[r2SCAN+rVV10] Ta4IrCo (P4/mcc), neutral Co vacancy, 24-atom cell: average DOS within approximately ±0.4 eV of the Fermi level = 0.872 states/eV per atom
[DFT-LDA] Mn2TiCrTe6 (R3): average DOS within approximately ±0.4 eV of the Fermi level = 0.779 states/eV per atom, DOS spin polarization near E_F = -1.17 %, highest spin moment of any atom = 2.934 μ_B
[r2SCAN meta-GGA] MgSc4In3 (Pmma), neutral Sc vacancy (site 1 of 2), 32-atom cell: average DOS within approximately ±0.4 eV of the Fermi level = 0.750 states/eV per atom
[r2SCAN meta-GGA] K₂O₆SnTa (Fm-3m, No. 225), Ge-for-Sn substitution, on 1 of 4 sublattice sites: average DOS within approximately ±0.4 eV of the Fermi level = 0.470 states/eV per atom
[r2SCAN meta-GGA] Al₅CaGaIr (P4mm, No. 99): average DOS within approximately ±0.4 eV of the Fermi level = 0.328 states/eV per atom
[SCAN+rVV10] InPdTi₂ (P4/mmm, No. 123), Ag-for-Pd substitution, on 1 of 8 sublattice sites: average DOS within approximately ±0.4 eV of the Fermi level = 1.100 states/eV per atom
[HSE06+D3(BJ)] Mo₃S₅Se₃V (P3m1, No. 156), neutral S vacancy defect (site 2 of 5), 36-atom simulation cell: average DOS within approximately ±0.4 eV of the Fermi level = 0.071 states/eV per atom, DOS spin polarization near E_F = 4.57 %, net magnetic moment of the simulation cell (spin only) = 3.045 μ_B, highest spin moment of any atom = 1.131 μ_B
[DFT-LDA] GeLa₈S₃Se₄ (R-3m, No. 166), Br-for-Se substitution (site 2 of 2), doped with 12.5% bromine: average DOS within approximately ±0.4 eV of the Fermi level = 0.421 states/eV per atom
[SOGGA] ordered Hf₀.₅Zr₀.₂₅Ti₀.₂₅N (P4/mmm, No. 123): average DOS within approximately ±0.4 eV of the Fermi level = 0.376 states/eV per atom
[HSE06 hybrid DFT] La3Rh9B2Sb (P-3m1), F substituting for B, 1 in 4: average DOS within approximately ±0.4 eV of the Fermi level = 0.479 states/eV per atom
[DFT (PBEsol)] AgSrTe₃V (P2₁/m, No. 11), neutral vanadium antisite on the Te site (next to 1 Ag and 2 V), 24-atom simulation cell: average DOS within approximately ±0.4 eV of the Fermi level = 0.496 states/eV per atom, DOS spin polarization near E_F = 95.27 %, net magnetic moment of the simulation cell (spin only) = 13 μ_B, highest spin moment of any atom = 2.765 μ_B
[r2SCAN meta-GGA] Ag₅La (F-43m, No. 216): average DOS within approximately ±0.4 eV of the Fermi level = 0.488 states/eV per atom
[HLE17] HfGe (Fm-3m): average DOS within approximately ±0.4 eV of the Fermi level = 0.259 states/eV per atom
[HISS] MoSiTa (P-62m, No. 189), As-for-Si substitution (6-fold site), on 1 of 9 sublattice sites: average DOS within approximately ±0.4 eV of the Fermi level = 0.200 states/eV per atom
[r2SCAN meta-GGA] Ba₃O₆Re (I4/m, No. 87): average DOS within approximately ±0.4 eV of the Fermi level = 0.315 states/eV per atom, DOS spin polarization near E_F = 86.74 %, highest spin moment of any atom = 0.535 μ_B
[r2SCAN+D3(BJ)] W2V2S5Se3 (P3m1): average DOS within approximately ±0.4 eV of the Fermi level = 0.168 states/eV per atom, DOS spin polarization near E_F = -43.15 %, highest spin moment of any atom = 0.974 μ_B